Simulation summary

Compound  System  Method  Thermoelectric power (TEP) at 300 K with doping of 1e+18 per cubic centimetre [uV/K]  Thermoelectric power (TEP) at 300 K with doping of 1e+19 per cubic centimetre [uV/K]  Thermoelectric power (TEP) at 300 K with doping of 1e+20 per cubic centimetre [uV/K]  Thermoelectric power (TEP) at 300 K with doping of 1e+21 per cubic centimetre [uV/K]
spinel cadmium aluminum sulfide  free carriers (electrons)  HSE06 + spin-orbit coupling  -469  -278  -117  -34